Simulation summary

| formula | space group | case | method | remark | axial ⁹¹Zr hyperfine coupling b (A∥ = a + 2b) [MHz] |
|---|---|---|---|---|---|
| monoclinic ZrO2 | P21/c | Si–Ge complex (SiZr–GeZr), charge +1, spin 1/2, about C1 symmetry, nucleus: Zr with 7 O at 2.04 to 2.27 Å, 2.25 Å from the atom with the most spin | r2SCAN on HSE06 geometries | the isotropic part lacks core polarization; in a test radical the isotropic part was over 25% off the all-electron value | 0.29 |
| HfZrO4 | Pc | N on O's site next to N on O's site, polar orthorhombic phase, Hf and Zr in alternate (001) planes, charge +1, spin 1/2, on the O site with 1 Hf and 2 Zr at a mean 2.11 Å and the O site with 1 Hf and 2 Zr at a mean 2.11 Å, about C1 symmetry, nucleus: Zr with 6 O at 2.11 to 2.34 Å and 1 N at 2.19 Å, 3.03 Å from the atom with the most spin | r2SCAN on HSE06 geometries | the isotropic part lacks core polarization; in a test radical the isotropic part was over 25% off the all-electron value | -7.85 |
| zircon (ZrSiO4) | - | vacancy–P complex (VSi–PSi), charge 0, spin 1/2, about Cs symmetry, nucleus: Zr with 8 O at 2.11 to 2.26 Å, 2.15 Å from the atom with the most spin | HSE06 hybrid DFT | the isotropic part lacks core polarization | -0.41 |
| monoclinic HfO2 | P21/c | Zr–Ti complex (ZrHf–TiHf), charge +1, spin 1/2, about C1 symmetry, nucleus: Zr with 7 O at 2.03 to 2.24 Å, part of the defect, 2.24 Å from the atom with the most spin | DD-PBE0 on HSE06 geometries | hardly checked against measurements for such a metal; the isotropic part lacks core polarization | 0.46 |